Calculations on a freestanding [001]-oriented nanowire, 1.51 nm in diameter, of TiSi₂ (space group Cmcm) (45-atom Ti₁₅Si₃₀ repeat unit, axial transport at 300 K) with PBEsol on rescaled r²SCAN geometries (remark: not checked against measurements) yield a ballistic electrical conductance for a chemical potential shift of -0.2 eV of 6.63 G₀, a ballistic electrical conductance for a chemical potential shift of -0.1 eV of 6.75 G₀, a ballistic electrical conductance for a chemical potential shift of +0.1 eV of 7.25 G₀ and a ballistic electrical conductance for a chemical potential shift of +0.2 eV of 9.77 G₀.

With PBEsol on rescaled r²SCAN geometries, we obtain for a freestanding [100]-oriented nanowire, 0.76 nm in diameter, of TaC (space group Fm-3m) (18-atom Ta₉C₉ repeat unit, axial transport at 300 K) (remark: not checked against measurements) a ballistic conductance of 5.03 G₀, a ballistic conductance per unit cross-sectional area of 0.877 ×10¹⁵ S/m², a specific ballistic conductance (G/A) divided by its bulk value of 0.923 and a CRTA conductivity divided by the bulk value at identical τ of 0.746.

With r2SCAN, we obtain for a freestanding [0001]-oriented nanowire, 0.65 nm in diameter, of Re (space group P6₃/mmc) (10 atoms per unit cell, T = 300 K, transport along the wire axis) (remark: not checked against measurements) a ballistic conductance of 6.00 G₀, a ballistic conductance per unit cross-sectional area of 1.41 ×10¹⁵ S/m², a specific ballistic conductance (G/A) divided by its bulk value of 0.933 and a CRTA conductivity divided by the bulk value at identical τ of 0.742.

Calculations on a freestanding [2-1-10]-oriented nanowire, 0.98 nm in diameter, of Pd₂Al₃ (space group P-3m1) (20-atom Al₁₂Pd₈ repeat unit, axial transport at 300 K) with PBEsol + non-self-consistent spin-orbit coupling on rescaled r²SCAN geometries (remark: not checked against measurements) yield a ballistic conductance of 7.90 G₀, a ballistic conductance per unit cross-sectional area of 0.816 ×10¹⁵ S/m², a specific ballistic conductance (G/A) divided by its bulk value of 1.47 and a CRTA conductivity divided by the bulk value at identical τ of 1.20.

Calculations on a freestanding [2-1-10]-oriented nanowire, 0.95 nm in diameter, of Al₃Ir (space group P6₃/mmc) (20-atom Al₁₅Ir₅ repeat unit, axial transport at 300 K) with RPBE on rescaled r²SCAN geometries (remark: not checked against measurements) yield a ballistic electrical conductance for a chemical potential shift of -0.2 eV of 3.63 G₀, a ballistic electrical conductance for a chemical potential shift of -0.1 eV of 4.36 G₀, a ballistic electrical conductance for a chemical potential shift of +0.1 eV of 2.79 G₀ and a ballistic electrical conductance for a chemical potential shift of +0.2 eV of 3.06 G₀.

With PBEsol + non-self-consistent spin-orbit coupling on rescaled r²SCAN geometries, we obtain for a free-standing 0.97 nm diameter [100] nanowire of PdSi (space group Pnma) (28 atoms per repeat, as Pd14Si14, 300 K, current along the wire) (remark: not checked against measurements; partly reconstructed from the ideal cut) a ballistic electrical conductance for a chemical potential shift of -0.2 eV of 2.31 G₀, a ballistic electrical conductance for a chemical potential shift of -0.1 eV of 3.42 G₀, a ballistic electrical conductance for a chemical potential shift of +0.1 eV of 3.04 G₀ and a ballistic electrical conductance for a chemical potential shift of +0.2 eV of 3.95 G₀.

With PBEsol on rescaled r²SCAN geometries, we obtain for a freestanding [110]-oriented nanowire, 0.56 nm in diameter, of OsSi (space group Pm-3m) (8-atom Os₄Si₄ repeat unit, axial transport at 300 K) (remark: not checked against measurements) a ballistic conductance of 3.18 G₀, a ballistic conductance per unit cross-sectional area of 1.01 ×10¹⁵ S/m², a specific ballistic conductance (G/A) divided by its bulk value of 2.14, a CRTA conductivity divided by the bulk value at identical τ of 0.793 and a G↑/(G↑ + G↓) in the ballistic limit (↑ = majority spin) of 42 %.

With RPBE on rescaled r²SCAN geometries, we obtain for a freestanding [110]-oriented nanowire, 0.56 nm in diameter, of Al₃Hf (space group I4/mmm) (D0₂₂ structure, 8 atoms per repeat, Al₆Hf₂, 300 K, current along the wire axis) (remark: not checked against measurements; partly reconstructed from the ideal cut; functionals differ widely on its moments) a ballistic electrical conductance for a chemical potential shift of -0.2 eV of 3.72 G₀, a ballistic electrical conductance for a chemical potential shift of -0.1 eV of 3.03 G₀, a ballistic electrical conductance for a chemical potential shift of +0.1 eV of 2.98 G₀ and a ballistic electrical conductance for a chemical potential shift of +0.2 eV of 2.55 G₀.

Calculations on a freestanding [100]-oriented nanowire, 1.3 nm in diameter, of HfSi₂ (space group Cmcm) (30-atom Hf₁₀Si₂₀ repeat unit, axial transport at 300 K) with PBEsol on rescaled r²SCAN geometries (remark: not checked against measurements; partly reconstructed from the ideal cut) yield a ballistic conductance of 4.26 G₀, a ballistic conductance per unit cross-sectional area of 0.252 ×10¹⁵ S/m², a specific ballistic conductance (G/A) divided by its bulk value of 0.671 and a CRTA conductivity divided by the bulk value at identical τ of 0.242.

Calculations on a free-standing 1.09 nm diameter [110] nanowire of Ru2Al3 (space group I4/mmm) (30 atoms per repeat, as Al18Ru12, 300 K, current along the wire) with PBEsol + non-self-consistent spin-orbit coupling on rescaled r²SCAN geometries (remark: not checked against measurements; functionals differ widely on its moments; its moments gain little, and may vanish with more k-points) yield a ballistic electrical conductance for a chemical potential shift of -0.2 eV of 4.59 G₀, a ballistic electrical conductance for a chemical potential shift of -0.1 eV of 3.84 G₀, a ballistic electrical conductance for a chemical potential shift of +0.1 eV of 5.02 G₀ and a ballistic electrical conductance for a chemical potential shift of +0.2 eV of 5.47 G₀.

With RPBE on rescaled r²SCAN geometries, we obtain for a freestanding [001]-oriented nanowire, 0.48 nm in diameter, of W₂N (space group I4₁/amd) (12-atom W₈N₄ repeat unit, axial transport at 300 K) (remark: not checked against measurements; functionals differ widely on its moments; gapped, so only thermal carriers conduct and the value is very unsure) a ballistic conductance of 0.572 G₀, a ballistic conductance per unit cross-sectional area of 0.236 ×10¹⁵ S/m², a specific ballistic conductance (G/A) divided by its bulk value of 0.327, a CRTA conductivity divided by the bulk value at identical τ of 0.111 and a fraction of the ballistic conductance carried by the more conductive spin channel of 51 %.

With RPBE on rescaled r²SCAN geometries, we obtain for a freestanding [0001]-oriented nanowire, 1.19 nm in diameter, of Ni₂Al₃ (space group P-3m1) (40-atom Al₂₄Ni₁₆ repeat unit, axial transport at 300 K) (remark: not checked against measurements) a ballistic electrical conductance for a chemical potential shift of -0.2 eV of 8.93 G₀, a ballistic electrical conductance for a chemical potential shift of -0.1 eV of 9.24 G₀, a ballistic electrical conductance for a chemical potential shift of +0.1 eV of 9.50 G₀ and a ballistic electrical conductance for a chemical potential shift of +0.2 eV of 8.79 G₀.

With PBEsol + non-self-consistent spin-orbit coupling on rescaled r²SCAN geometries, we obtain for a freestanding [2-1-10]-oriented nanowire, 0.58 nm in diameter, of Pt₂Al₃ (space group P-3m1) (7-atom Al₄Pt₃ repeat unit, axial transport at 300 K) (remark: not checked against measurements; functionals differ widely on its moments) a ballistic conductance of 3.46 G₀, a ballistic conductance per unit cross-sectional area of 1.02 ×10¹⁵ S/m², a specific ballistic conductance (G/A) divided by its bulk value of 2.12 and a CRTA conductivity divided by the bulk value at identical τ of 1.12.